{"formula": "scheelite-type dysprosium vanadate", "xc": "r²SCAN", "remark": "4f moments left out", "magnetic moment [μB/atom]": 0.0}
{"formula": "CsNi12Be8CdAs4", "sg": "#47", "xc": "r²SCAN", "magnetic moment [μB/atom]": 0.0}
{"formula": "Sr3La3Zn2RuO12", "sg": "#8", "xc": "r²SCAN", "magnetic moment [μB/atom]": 0.0}
{"formula": "TlBO3", "sg": "C2/c", "xc": "r2SCAN+rVV10", "magnetic moment [μB/atom]": 0.0}
{"formula": "AgIn(CO3)2", "sg": "R-3", "xc": "HSE06", "magnetic moment [μB/atom]": 0.0}
{"formula": "T′-lanthanum cuprate", "xc": "r2SCAN+U+rVV10", "magnetic moment [μB/atom]": 0.0}
{"formula": "Cu4GeO6", "sg": "#5", "xc": "r2SCAN+U+rVV10", "magnetic moment [μB/atom]": 0.0}
{"formula": "BaLuYSn2Se", "sg": "#38", "xc": "r2SCAN+rVV10", "magnetic moment [μB/atom]": 0.0}
{"formula": "Co2Pd2Pt", "sg": "#123", "xc": "r²SCAN", "magnetic moment [μB/atom]": 1.0}
{"formula": "RbAc6P5Te2", "sg": "R-3m", "xc": "HSE06", "magnetic moment [μB/atom]": 0.0}
{"formula": "CuZr2N3", "sg": "P63/mmc", "xc": "r²SCAN", "magnetic moment [μB/atom]": 0.0}
{"formula": "KSc5Hf2Se12", "sg": "C2/m", "xc": "r2SCAN+rVV10", "magnetic moment [μB/atom]": 0.0}